Calculated properties

| compound | symmetry | theory | remark | formation energy from the elements [eV/atom] |
|---|---|---|---|---|
| YAuSn2S4 | P2/m | LAK | doubtful: it includes the strain energy of another functional's geometry | -0.79 |